Simulation summary

Within r2SCAN meta-GGA, H in an interstitial position complexed with a substitutional Ti impurity at the Hf site in zircon-type hafnium(IV) silicate (charge 0, C1 symmetry, atom: the defect's H, with 1 O as neighbours) is found to have a largest eigenvalue of the on-site force-constant matrix (all other atoms held fixed) of 40.4 eV/Å², an on-site force constant along the intermediate principal axis (all other atoms fixed) of 4.23 eV/Å², a smallest eigenvalue of the on-site force-constant matrix with all other atoms held fixed of 1.90 eV/Å² and a ΔZPE (H − D, harmonic approximation) of 90 meV.
Within r2SCAN meta-GGA, a substitutional S impurity at the O site complexed with a substitutional Ba impurity at the Hf site in m-hafnium(IV) oxide (charge +4, at a 3-fold site of O, C1 symmetry, atom: the defect's S, with 3 O, 3 Hf and 1 Ba as neighbours) is found to have a largest eigenvalue of the on-site force-constant matrix (all other atoms held fixed) of 51.1 eV/Å², an on-site force constant along the intermediate principal axis (all other atoms fixed) of 44.6 eV/Å² and a smallest eigenvalue of the on-site force-constant matrix with all other atoms held fixed of 36.8 eV/Å².
Hf on Al's site next to interstitial O in alpha-Al2O3 (R-3c) (charge -1, C1 symmetry, atom: the defect's O, with 3 Al, 1 Hf and 3 O as neighbours) was studied in r2SCAN meta-GGA, where its largest eigenvalue of the on-site force-constant matrix (all other atoms held fixed) equals 40.4 eV/Å², its on-site force constant along the intermediate principal axis (all other atoms fixed) equals 20.0 eV/Å² and its smallest eigenvalue of the on-site force-constant matrix with all other atoms held fixed equals 16.6 eV/Å².
Be on Al's site next to O on N's site in wurtzite AlN (P63mc) (charge 0, Cs symmetry, atom: the defect's Be, with 3 N as neighbours) was studied in r2SCAN meta-GGA, where its largest eigenvalue of the on-site force-constant matrix (all other atoms held fixed) equals 14.2 eV/Å², its on-site force constant along the intermediate principal axis (all other atoms fixed) equals 13.7 eV/Å² and its smallest eigenvalue of the on-site force-constant matrix with all other atoms held fixed equals 7.61 eV/Å².
Within r2SCAN meta-GGA, a vacancy on the C sublattice complexed with a substitutional S impurity at the C site in 4H-carborundum (4H polytype, charge +1, Cs symmetry, atom: the defect's S, with 4 Si as neighbours) is found to have a largest eigenvalue of the on-site force-constant matrix (all other atoms held fixed) of 20.8 eV/Å², an on-site force constant along the intermediate principal axis (all other atoms fixed) of 20.2 eV/Å² and a smallest eigenvalue of the on-site force-constant matrix with all other atoms held fixed of 13.7 eV/Å².
Within r2SCAN meta-GGA, a substitutional C impurity at the S site complexed with a substitutional C impurity at the S site in 2H-moly disulfide (2H polytype, at the measured lattice, charge 0, D3h symmetry, atom: the other of the defect's two C, with 1 C and 3 Mo as neighbours) is found to have a largest eigenvalue of the on-site force-constant matrix (all other atoms held fixed) of 18.5 eV/Å², an on-site force constant along the intermediate principal axis (all other atoms fixed) of 18.3 eV/Å² and a smallest eigenvalue of the on-site force-constant matrix with all other atoms held fixed of 15.9 eV/Å².
A substitutional C impurity at the O site complexed with a substitutional C impurity at the O site in baddeleyite (zirconium(IV) oxide) (charge +1, at a 3-fold site of O, C1 symmetry, atom: the other of the defect's two C, with 1 C and 3 Zr as neighbours) was studied in r2SCAN meta-GGA, where its largest eigenvalue of the on-site force-constant matrix (all other atoms held fixed) equals 63.8 eV/Å², its on-site force constant along the intermediate principal axis (all other atoms fixed) equals 8.50 eV/Å² and its smallest eigenvalue of the on-site force-constant matrix with all other atoms held fixed equals 7.15 eV/Å².
A substitutional N impurity at the O site in hafnium zirconate (Pc, no. 7) (polar orthorhombic phase, Hf and Zr in alternate (001) planes, charge +2, at a 3-fold site of O, C1 symmetry, atom: the defect's N, with 1 O, 1 Hf and 1 Zr as neighbours) was studied in r2SCAN meta-GGA, where its largest eigenvalue of the on-site force-constant matrix (all other atoms held fixed) equals 29.4 eV/Å², its on-site force constant along the intermediate principal axis (all other atoms fixed) equals 22.4 eV/Å² and its smallest eigenvalue of the on-site force-constant matrix with all other atoms held fixed equals 5.81 eV/Å².